Calculations on orthorhombic KLi₂FeO₃ (Cmcm, No. 63) with r2SCAN meta-GGA yield an E_f of -1.82 eV atom⁻¹. Calculations on Ta2ReB3 (Cmcm) with DFT (PBE) yield an E_f of -0.60 eV atom⁻¹. With DFT (PBE), we obtain for triclinic MgMn₂Ti₂O₈ (P-1, No. 2) an E_f of -2.28 eV atom⁻¹. Experiment gives VS (phase not stated) a formation enthalpy of -45 kcal/mol, or -0.976 eV/atom (298 K). With DFT (PBE), we obtain for hexagonal VS (P6₃/mmc, No. 194) an E_f of -0.90 eV atom⁻¹. With r²SCAN+D4, we obtain for monoclinic C₃O₃N₃Cl₃ (C2, No. 5) an E_f of -0.30 eV atom⁻¹. Calculations on hexagonal Er₃Ir₁₁B₄ (P6/mmm, No. 191) with DFT (PBE) yield an E_f of -0.56 eV atom⁻¹. Calculations on NiAsS (P213) with r2SCAN meta-GGA yield an E_f of -0.38 eV atom⁻¹. With r²SCAN+rVV10, we obtain for P8Cl (C2/m) an E_f of -0.11 eV atom⁻¹. Calculations on CaTm2Se4 (P2/m) with r²SCAN+rVV10 yield an E_f of -2.20 eV atom⁻¹. Calculations on orthorhombic Li₄TiS₄ (Cmcm, No. 63) with r²SCAN+rVV10 yield an E_f of -1.48 eV atom⁻¹. With DFT (PBEsol), we obtain for orthorhombic NaLi₃BaTe₃ (Pmm2, No. 25) an E_f of -1.14 eV atom⁻¹. Calculations on orthorhombic ZrV₃P₂ (Pmn2₁, No. 31) (nonmagnetic calculation) with r2SCAN meta-GGA yield an E_f of -1.01 eV atom⁻¹. Calculations on B2 LuMg (Pm-3m) with r2SCAN meta-GGA yield an E_f of -0.04 eV atom⁻¹. Calculations on Na2CdGe (P63/mmc) with r2SCAN meta-GGA yield an E_f of -0.21 eV atom⁻¹. Calculations on rhombohedral LiC₃O₆(PF₆) (R-3, No. 148) with r2SCAN meta-GGA yield an E_f of -2.08 eV atom⁻¹. With DFT (PBEsol), we obtain for orthorhombic Li₂B₂S₅ (Cmcm, No. 63) an E_f of -0.71 eV atom⁻¹.